r2SCAN predicts that the (110) surface of orthorhombic Co3Si (space group Cmcm, no. 63) (14.2 Å thin film) has a surface energy γ of 2.07 J/m2. LDA predicts that a (110) film of LaYAgCu (about 8 Å thick) has a N(E) within ~0.2 eV of EF of 1.004 states/eV per atom. LDA predicts that a neutral silicon monovacancy (VSi) (site 2 of 8) in monoclinic TiPt4Pd3Si8 (space group Pm, no. 6) (32-site supercell, all Δμ = 0 relative to the elemental phases) (remark: doubtful: it includes the strain energy of another functional's geometry) has an E_f of 1.74 eV. SG4 gives the (110) surface of MgTaNi2 (space group P4/mmm) (8.7 Å film) a N(E) within ~0.2 eV of EF of 0.592 states/eV per atom. LAK predicts that nitrogen substituting for carbon (NC) (next to 1 Si and 3 Ti) in trigonal Ti2SiMoC4 (space group P3m1, no. 156) (1 of 16 replaced) has a N(E) within ~0.4 eV of EF of 0.332 states/eV per atom. HSE06 predicts that cubic Ta3Ir (space group Pm-3n, no. 223) has a N(E) within ~0.4 eV of EF of 0.323 states/eV per atom. HSE06 gives the (11-20) surface of hexagonal SrHgPb (space group P63mc, no. 186) (7.5 Å thin film) a calculated minimum direct band gap of 0.401 eV. LDA gives hexagonal CaSb (space group P63/mmc, no. 194) an average volume per atom of 30.4 Å3/atom. SevenNet-l3i5 (machine-learned potential) predicts that gold substituting for nickel (AuNi) in hexagonal Ru3Ni (space group P-6m2, no. 187) (1 of 9 replaced) has an energy of substitution of 0.33 eV. HSE06 predicts that Ga substituting for In in Pd3InSn2 (space group C2/m) (1 in 6) has a N(E) within ~0.4 eV of EF of 0.368 states/eV per atom. PBEsol+D3(BJ)-ATM predicts that the (100) surface of tetragonal U2Pt2In (space group P4/mbm, no. 127) (11.5 Å thin film) (remark: not the ground state) has an electron work function of 3.32 eV. PBEsol predicts that the (001) surface of Pt2Ni (space group I4/mmm) (16.5 Å film) has a net spin moment of 0.50 μ_B/atom. r2SCAN gives a neutral Zr vacancy (15-fold site) in Zr3InC (space group C2/m) (30-atom cell) a N(E) within ~0.4 eV of EF of 0.607 states/eV per atom. PET-OMAD-S (machine-learned potential) gives rhombohedral Ca2LaAg2Al7 (space group R-3m, no. 166) an elastic stiffness constant C44 of 33.16 GPa, a frequency of the highest optical mode at Γ in the computed cell of 340.7 cm⁻¹, a ΔE_mix vs. R-3m Ca3Ag2Al7 and R-3m La3Ag2Al7 of -1.290 meV/atom, a Poisson's ratio from the Hill-averaged bulk and shear moduli of 0.274, a vL (polycrystal) of 5.107 km/s and a speed of sound (shear waves, polycrystal) of 2.850 km/s. HISS predicts that the (100) surface of orthorhombic Ba2HgSbBi (space group Cmc21, no. 36) (4.9 Å thin film) has an EA of 1.52 eV. PBEsol+D3 gives a neutral P-on-Hg antisite in AgHgPS4 (space group Pc) (28-atom cell) a total spin magnetic moment of the cell of 1 μ_B and a largest single-site spin moment (m_max) of 0.378 μ_B. PBEsol predicts that trigonal TlCrVI6 (space group P312, no. 149) has a unit-cell parameter a of 7.098 Å, a c of 7.474 Å, a volumetric mass density of 5.442 g cm⁻³, an average nearest-neighbor distance of 2.803 Å and a shortest interatomic distance of 2.726 Å. PBEsol gives monoclinic TiAu9 (space group C2/m, no. 12) a N(E) within ~0.4 eV of EF of 0.458 states/eV per atom. r2SCAN gives silicon substituting for indium (SiIn) in hexagonal Mg4In3 (space group P63/m, no. 176) (5.56% Si doping) a N(E) within ~0.4 eV of EF of 0.387 states/eV per atom. PBEsol gives neutral interstitial hydrogen (H(i)) in cubic ordered W0.25Mo0.75 (space group Pm-3n, no. 223) (32 atoms/cell) a N(E) within ~0.4 eV of EF of 0.615 states/eV per atom. HSE06 predicts that the (100) surface of tetragonal CoGa2 (space group I4/mmm, no. 139) (4.0 Å thin film) (remark: doubtful: it includes the strain energy of another functional's geometry) has a surface energy γ of 1.28 J/m2. HSE06 predicts that the (10-10) surface of hexagonal tin monoarsenide (SnAs) (space group P63/mmc, no. 194) (10.3 Å thin film) (remark: doubtful) has a N(E) within ~0.2 eV of EF of 0.352 states/eV per atom. vdW-DF-C09 gives the (100) surface of tetragonal HfPt2Si2 (space group I4/mmm, no. 139) (7.9 Å thin film) a N(E) within ~0.2 eV of EF of 0.472 states/eV per atom. LDA gives the (11-20) surface of RbCrVCl6 (space group P312) (6.2 Å film) a largest single-site spin moment (m_max) of 3.703 μ_B. MACE-MPA-0 (machine-learned potential) predicts that tetragonal Rb2NiBr5 (space group I4mm, no. 107) has an average volume per atom of 36.0 Å3/atom. PBEsol gives a sheet of HfTiS2Se2 (space group Pm) (1 layer) an EA of 5.46 eV. PBEsol gives the (010) surface of CeCoC2 (space group Cc) (5.2 Å film) a surface energy γ of 1.57 J/m2. HSE06 gives Ta substituting for Ge in FeGe2 (space group I4/mcm) (1 in 16) (remark: doubtful: it includes the strain energy of another functional's geometry) an energy of substitution of 0.16 eV. r²SCAN-L gives cadmium substituting for gallium (CdGa) in tetragonal Sc5Ru4Ga (space group P4/mmm, no. 123) (1 of 4 replaced) a N(E) within ~0.4 eV of EF of 0.683 states/eV per atom. PET-MAD-S 1.6 (machine-learned potential) predicts that tetragonal Ta4Mo5 (space group I4/mmm, no. 139) has an elastic stiffness constant C44 of 75.08 GPa, a Poisson's ratio from the Hill-averaged bulk and shear moduli of 0.300, a vL (polycrystal) of 4.549 km/s, a speed of sound (shear waves, polycrystal) of 2.431 km/s and a ΘD (elastic) of 316.4 K. HSE06 gives orthorhombic TiGeO4 (space group Cmmm, no. 65) a unit-cell parameter a of 6.371 Å, a unit-cell edge length b of 6.405 Å, a c of 2.891 Å, a volumetric mass density of 5.195 g cm⁻³, an average nearest-neighbor distance of 1.904 Å and a mean Ti–neighbor distance (6 nearest neighbors) of 1.944 Å. PBEsol+D3(BJ) gives a neutral lead-on-chlorine antisite (PbCl) in trigonal RbPbSbCl6 (space group P312, no. 149) (27 atoms/cell) a total spin magnetic moment of the cell of 1 μ_B and a largest single-site spin moment (m_max) of 0.575 μ_B.